crystal & case & theory & remark & adsorption energy relative to that on the clean surface (positive = destabilized) [eV] \\
\hline
atomic I adsorbed on Ru(0001) precovered with 1.9 (MeCp) per nm² & 1.59 nm² cell & optB88-vdW//rev-vdW-DF2 & the same calculation in rev-vdW-DF2 missed its lab check on clean surfaces; the clean surface's cell may differ in width & 0.01 \\
MoO$_{2}$F$_{2}$ on Zn-precovered Mo(110) (14.3 Zn/nm²) & supercell area of 1.12 nm² & rev-vdW-DF2 & this method missed its lab check on clean surfaces; it may split as it lands & 2.93 \\
IrCl(CO)$_{3}$ on CO-precovered Ir(111) (5.8 CO/nm²) & supercell area of 1.03 nm² & optB88-vdW//rev-vdW-DF2 & the same calculation in rev-vdW-DF2 missed its lab check on clean surfaces; the layer rearranges into a higher form than its reference, and a lower one may exist; it may split as it lands & 0.85 \\
Rh(EtCp)(chd) adsorbed on Rh(111) precovered with 5.7 NH per nm² & 1.57 nm² cell, chd: 1,3-cyclohexadiene & r2SCAN+rVV10//rev-vdW-DF2 & the same calculation in rev-vdW-DF2 missed its lab check on clean surfaces; the slab's lower magnetic state isn't used; it binds differently on the clean surface & 0.67 \\